Computed values

When V3AsO9 (Cc) is calculated with DFT-r2SCAN, the ΔEf is -2.22 eV per atom.